[r2SCAN on HSE06 geometries] monoclinic ZrO2 in P2_1/c, Hf–Nb complex (Hf_Zr–Nb_Zr), charge -1, spin 1, about C1 symmetry, nucleus: Nb with 7 O at 2.11 to 2.28 Å, part of the defect and with the most spin (remark: transition-metal guests' couplings missed their lab check; the orbital term is left out, and may be large; in a test radical the isotropic part was over 25% off the all-electron value): dipolar ⁹³Nb hyperfine coupling T (A∥ = A_iso + 2T) = 22.5 MHz
[PBEsol on HSE06 geometries] diamond (C), Nb substitutional (Nb_C), charge -1, spin 1, about Td symmetry, nucleus: Nb with 12 C at 1.90 to 2.59 Å, part of the defect and with the most spin (remark: transition-metal guests' couplings missed their lab check; the orbital term is left out, and may be large): dipolar ⁹³Nb hyperfine coupling T (A∥ = A_iso + 2T) = 0.00 MHz
[r2SCAN on HSE06 geometries] monoclinic HfO2 in P21/c, Nb on Hf's site next to S on O's site, charge 0, spin 1/2, on the O site with 3 Hf at a mean 2.08 Å, about C1 symmetry, nucleus: Nb with 6 O at 2.09 to 2.23 Å and 1 S at 2.31 Å, part of the defect and with the most spin (remark: transition-metal guests' couplings missed their lab check; the orbital term is left out, and may be large; in a test radical the isotropic part was over 25% off the all-electron value): dipolar ⁹³Nb hyperfine coupling T (A∥ = A_iso + 2T) = -79.6 MHz